Calculated properties

According to r2SCAN, hexagonal cerium fluorocarbonate (Ce(CO₃)F) in P6̄2m, No. 189 has a magnetic moment of 0.2 μB/atom.

According to r2SCAN, orthorhombic Sc₃Cu₄Si₄ in Immm, No. 71 has a magnetic moment of 0.0 μB/atom.